r2SCAN run on orthorhombic B5FeTi3 (space group Amm2) finished: formation energy from the elements = -0.88 eV/atom
PBE run on tetragonal La2Ni2O5 (space group P42/m) finished: formation energy from the elements = -2.26 eV/atom
r2SCAN run on tetragonal CuGe2Li2Ni3 (space group P-4m2) finished: formation energy from the elements = -0.27 eV/atom
r2SCAN run on CoFeO2(OH)2 (space group Pm) finished: formation energy from the elements = -1.31 eV/atom
PBE run on cubic AsCrTe (space group P213) finished: formation energy from the elements = -0.14 eV/atom
HSEsol run on monoclinic FrLu2Se4Tl (space group P2/m) finished: formation energy from the elements = -1.66 eV/atom
PBE run on Li3Be2B4 (space group C2/m) finished: formation energy from the elements = -0.11 eV/atom
r2SCAN+U run on monoclinic Fe4H3O15P3 (space group C2/c) finished: formation energy from the elements = -1.98 eV/atom